First-principles data

## α-Al2O3 [R-3c], substitutional Cd impurity at the Al site (CdAl), charge 0, spin 1/2, about C1 symmetry, nucleus: Cd with 6 O at 2.03 to 2.23 Å, part of the defect, 2.18 Å from the atom with the most spin
r2SCAN on HSE06 geometries results
remark: the isotropic part lacks core polarization
¹¹¹Cd isotropic hyperfine coupling constant: 309 MHz
b(¹¹¹Cd) [A∥ = a + 2b]: -65.1 MHz

## wurtzite GaN [P63mc], Cd on Ga's site next to Cd on Ga's site, charge -1, spin 1/2, about Cs symmetry, nucleus: Cd with 4 N at 2.15 to 2.19 Å, part of the defect, 2.19 Å from the atom with the most spin, the lower in isotropic coupling's size of 2 such
HSE06 results
remark: the isotropic part lacks core polarization
¹¹¹Cd isotropic hyperfine coupling constant: 249 MHz
b(¹¹¹Cd) [A∥ = a + 2b]: -27.3 MHz

## zinc-blende GaP [F-43m], substitutional O impurity at the P site complexed with a substitutional Cd impurity at the Ga site (OP–CdGa), charge -1, spin 1/2, about C3v symmetry, nucleus: Cd with 1 O at 2.43 Å and 3 P at 2.52 Å, part of the defect, 3.49 Å from the atom with the most spin
PBEsol on HSE06 geometries results
remark: this charge is never the stable one; probably depends on the cell's size; rough, as it's sensitive to the k-mesh; the isotropic part lacks core polarization
¹¹¹Cd isotropic hyperfine coupling constant: -177 MHz
b(¹¹¹Cd) [A∥ = a + 2b]: -14.3 MHz

## C [Fd-3m], Cd on C's site, charge +1, spin 3/2, about Td symmetry, nucleus: Cd with 12 C at 1.92 to 2.58 Å, part of the defect, 1.92 Å from the atom with the most spin
HSE06 results
remark: the isotropic part lacks core polarization
¹¹¹Cd isotropic hyperfine coupling constant: 452 MHz
b(¹¹¹Cd) [A∥ = a + 2b]: 0.00 MHz